DFT results

With HSE06 on r2SCAN geometries, we obtain for an In atom (neighbours O at 2.05, 2.07, 2.11, 2.15 and 2.17 Å; nearest metal Zn at 3.05 Å; 3.72 Å from the defect) at interstitial H (charge 0; as H on metal; nearest metals Zn at 1.8 Å, In at 2.7 Å, In at 3.0 Å, Zn at 3.4 Å and Zn at 3.5 Å) in amorphous InGaZnO4 of low density (5.24 g/cm³) (remark: a learned potential made the glass; this form is never the stable one in HSE06) a local s spin magnetization inside the PAW sphere of -0.001 electrons, a p-electron spin moment of the atom within its PAW sphere of -0.001 electrons and a d-orbital spin population in the atom's PAW sphere of 0.000 electrons.

With LAK on r2SCAN geometries, we obtain for a Ga atom (neighbours O at 1.81, 1.84, 1.85 and 1.90 Å; nearest metal Ga at 2.81 Å; 4.28 Å from the defect) at interstitial H (charge 0; as H on metal; nearest metals Zn at 1.7 Å, Ga at 2.8 Å, Ga at 2.8 Å, Zn at 3.0 Å and Zn at 3.1 Å) in amorphous 1:3:2 indium-gallium-zinc oxide (remark: a learned potential made the glass; the structure isn't a minimum in HSE06; this form is never the stable one in HSE06) a local s spin magnetization inside the PAW sphere of 0.002 electrons, a p-electron spin moment of the atom within its PAW sphere of 0.003 electrons and a d-orbital spin population in the atom's PAW sphere of 0.001 electrons.

Calculations on a Ga atom (neighbours O at 1.82, 1.83, 1.86 and 1.89 Å; nearest metal Ga at 2.90 Å; 4.24 Å from the defect) at an O vacancy holding one H (charge 0; as H on metal; the missing O was bonded to 2 Ga and 1 Zn; nearest metals Ga at 1.7 Å, Ga at 1.8 Å, Zn at 2.4 Å, Ga at 2.9 Å and Ga at 3.1 Å) in amorphous Ga-Zn oxide (Ga:Zn = 5:1) with HSE06 on r2SCAN geometries (remark: a learned potential made the glass; this form is never the stable one in HSE06) yield a local s spin magnetization inside the PAW sphere of 0.001 electrons, a p-electron spin moment of the atom within its PAW sphere of 0.002 electrons and a d-orbital spin population in the atom's PAW sphere of 0.001 electrons.

With r2SCAN, we obtain for an O atom (neighbours Zn at 2.10 Å (which has 4 O), In at 2.10 Å (5 O), In at 2.15 Å (5 O); 3.13 Å from the defect) at an O vacancy (charge +1; the missing O was bonded to 4 In; nearest metals In at 1.7 Å, In at 2.4 Å, In at 2.5 Å, In at 2.8 Å and Zn at 3.6 Å) in a-InZnO (In:Zn = 2:1) (remark: a learned potential made the glass; it may ionize in a larger cell; this form is never the stable one in HSE06) a local s spin magnetization inside the PAW sphere of 0.006 electrons and a p-electron spin moment of the atom within its PAW sphere of 0.062 electrons.

With LAK on r2SCAN geometries, we obtain for an O atom (neighbours Ga at 1.93 Å (which has 3 O), Zn at 1.96 Å (3 O), Zn at 2.01 Å (4 O), Zn at 2.18 Å (6 O); 2.59 Å from the defect) at an O vacancy holding one H (charge 0; as H on metal; the missing O was bonded to 2 Ga and 2 Zn; nearest metals Ga at 1.8 Å, Ga at 1.8 Å, Zn at 2.3 Å, Zn at 2.3 Å and Zn at 3.5 Å) in a-GaZnO (Ga:Zn = 1:1) (remark: a learned potential made the glass; this form is never the stable one in HSE06) a local s spin magnetization inside the PAW sphere of 0.008 electrons and a p-electron spin moment of the atom within its PAW sphere of 0.062 electrons.

With r2SCAN, we obtain for a Ga atom (neighbours O at 1.82, 1.83, 1.85 and 1.85 Å; nearest metal Ga at 2.96 Å; 2.15 Å from the defect) at an O vacancy holding one H (charge 0; as H on metal; the missing O was bonded to 3 Ga; nearest metals Ga at 2.2 Å, Ga at 2.4 Å, Ga at 2.6 Å, Ga at 3.1 Å and Ga at 3.3 Å) in Ga2O3 with an amorphous structure (remark: a learned potential made the glass; this form is never the stable one in HSE06) a local s spin magnetization inside the PAW sphere of -0.001 electrons, a p-electron spin moment of the atom within its PAW sphere of -0.001 electrons and a d-orbital spin population in the atom's PAW sphere of 0.000 electrons.

Calculations on a Ga atom (neighbours O at 1.84, 1.86, 1.86 and 1.90 Å; nearest metal Ga at 3.04 Å; 5.3 Å from the defect) at an O vacancy holding one H (charge 0; as H on metal; the missing O was bonded to 3 Ga; nearest metals Ga at 1.8 Å, Ga at 1.8 Å, Ga at 2.4 Å, Ga at 3.4 Å and Ga at 3.5 Å) in amorphous In-Ga oxide (In:Ga = 1:5) with r2SCAN (remark: a learned potential made the glass; this form is never the stable one in HSE06) yield a local s spin magnetization inside the PAW sphere of 0.005 electrons, a p-electron spin moment of the atom within its PAW sphere of 0.006 electrons and a d-orbital spin population in the atom's PAW sphere of 0.001 electrons.

With HSE06 on r2SCAN geometries, we obtain for a Ga atom (neighbours O at 1.81, 1.85, 1.88 and 1.88 Å; nearest metal Ga at 3.01 Å; 4.17 Å from the defect) at an O vacancy (charge +1; the missing O was bonded to 2 Ga and 1 Zn; nearest metals Ga at 1.5 Å, Zn at 2.3 Å, Ga at 2.4 Å, Ga at 3.0 Å and Ga at 3.1 Å) in a-GaZnO (Ga:Zn = 2:1) (remark: a learned potential made the glass; this form is never the stable one in HSE06) a local s spin magnetization inside the PAW sphere of 0.002 electrons, a p-electron spin moment of the atom within its PAW sphere of 0.003 electrons and a d-orbital spin population in the atom's PAW sphere of 0.001 electrons.

Calculations on an O atom (neighbours Ga at 1.85 Å (which has 4 O), Ga at 1.86 Å (3 O), Zn at 2.07 Å (5 O); 3.06 Å from the defect) at an O vacancy (charge +1; the missing O was bonded to 2 Ga and 1 Zn; nearest metals Ga at 1.1 Å, Ga at 2.1 Å, Zn at 2.4 Å, Zn at 3.1 Å and Zn at 3.6 Å) in amorphous In-Ga-Zn oxide (In:Ga:Zn = 1:3:6) with r2SCAN (remark: a learned potential made the glass; this form is never the stable one in HSE06) yield a local s spin magnetization inside the PAW sphere of 0.004 electrons and a p-electron spin moment of the atom within its PAW sphere of 0.081 electrons.

With r2SCAN, we obtain for an In atom (neighbours O at 2.06, 2.17, 2.18 and 2.31 Å; nearest metal Zn at 3.01 Å; 2.12 Å from the defect) with the most spin in its sphere at an O vacancy (charge +1; the missing O was bonded to 3 In and 1 Zn; nearest metals Zn at 2.0 Å, In at 2.1 Å, In at 2.5 Å, In at 3.0 Å and Zn at 3.6 Å) in amorphous 4:2:3 indium-gallium-zinc oxide (remark: a learned potential made the glass; it may ionize in a larger cell; this form is never the stable one in HSE06) a local s spin magnetization inside the PAW sphere of 0.077 electrons, a p-electron spin moment of the atom within its PAW sphere of 0.041 electrons and a d-orbital spin population in the atom's PAW sphere of 0.008 electrons.

With r2SCAN, we obtain for an O atom (neighbours Ga at 1.90 Å (which has 4 O), Ga at 1.90 Å (4 O), Ga at 1.92 Å (3 O); 2.55 Å from the defect) at an O vacancy (charge +1; the missing O was bonded to 1 In, 1 Ga and 1 Zn; nearest metals Ga at 1.9 Å, Zn at 2.3 Å, In at 2.5 Å, Ga at 3.2 Å and Zn at 3.2 Å) in amorphous In-Ga-Zn oxide (In:Ga:Zn = 1:2:1) (remark: a learned potential made the glass; this form is never the stable one in HSE06) a local s spin magnetization inside the PAW sphere of 0.011 electrons and a p-electron spin moment of the atom within its PAW sphere of 0.048 electrons.

Calculations on an O atom (neighbours Ga at 1.83 Å (which has 3 O), In at 2.10 Å (6 O), In at 2.21 Å (5 O); 3.01 Å from the defect) at an O vacancy (charge +1; the missing O was bonded to 2 In, 1 Ga and 1 Zn; nearest metals Ga at 1.6 Å, In at 2.2 Å, In at 2.3 Å, Zn at 2.6 Å and Ga at 3.2 Å) in amorphous 3:1:1 indium-gallium-zinc oxide with LAK on r2SCAN geometries (remark: a learned potential made the glass; the structure isn't a minimum in HSE06; it may ionize in a larger cell; this form is never the stable one in HSE06) yield a local s spin magnetization inside the PAW sphere of 0.005 electrons and a p-electron spin moment of the atom within its PAW sphere of 0.047 electrons.

Calculations on an O atom (neighbours In at 2.21 Å (which has 6 O), In at 2.28 Å (6 O), In at 2.30 Å (5 O), In at 2.32 Å (4 O); 2.46 Å from the defect) at an O vacancy holding one H (charge 0; as H on metal; the missing O was bonded to 3 In; nearest metals In at 1.6 Å, In at 2.1 Å, In at 2.4 Å, In at 3.1 Å and In at 3.8 Å) in In2O3 with an amorphous structure with LAK on r2SCAN geometries (remark: a learned potential made the glass; this form is never the stable one in HSE06) yield a local s spin magnetization inside the PAW sphere of 0.005 electrons and a p-electron spin moment of the atom within its PAW sphere of 0.057 electrons.

Calculations on an O atom (neighbours Zn at 1.90 Å (which has 3 O), Zn at 1.93 Å (4 O), Zn at 2.01 Å (4 O), In at 2.16 Å (6 O); 3.43 Å from the defect) at an O vacancy (charge +1; the missing O was bonded to 1 In and 3 Zn; nearest metals Zn at 2.0 Å, Zn at 2.2 Å, In at 2.4 Å, Zn at 2.8 Å and Zn at 3.4 Å) in amorphous In-Zn oxide (In:Zn = 1:3) with LAK on r2SCAN geometries (remark: a learned potential made the glass; it may ionize in a larger cell; this form is never the stable one in HSE06) yield a local s spin magnetization inside the PAW sphere of 0.005 electrons and a p-electron spin moment of the atom within its PAW sphere of 0.051 electrons.

With LAK on r2SCAN geometries, we obtain for an O atom (neighbours In at 2.07 Å (which has 4 O), In at 2.11 Å (4 O), In at 2.29 Å (6 O); 3.65 Å from the defect) at an O vacancy (charge +1; the missing O was bonded to 1 In, 2 Ga and 1 Zn; nearest metals In at 2.0 Å, Ga at 2.0 Å, Zn at 2.5 Å, Ga at 2.5 Å and Ga at 3.5 Å) in amorphous In-Ga-Zn oxide (In:Ga:Zn = 3:2:1) (remark: a learned potential made the glass; this form is never the stable one in HSE06) a local s spin magnetization inside the PAW sphere of 0.003 electrons and a p-electron spin moment of the atom within its PAW sphere of 0.078 electrons.

Calculations on a Ga atom (neighbours O at 1.82, 1.84, 1.86 and 1.89 Å; nearest metal Ga at 2.82 Å; 2.3 Å from the defect) at interstitial H (charge 0; as H on metal; nearest metals In at 1.9 Å, Ga at 2.3 Å, In at 2.5 Å, Ga at 2.9 Å and In at 3.1 Å) in a-InGaO (In:Ga = 1:1) with HSE06 on r2SCAN geometries (remark: a learned potential made the glass; the structure isn't a minimum in HSE06; this form is never the stable one in HSE06) yield a local s spin magnetization inside the PAW sphere of -0.003 electrons, a p-electron spin moment of the atom within its PAW sphere of -0.006 electrons and a d-orbital spin population in the atom's PAW sphere of 0.000 electrons.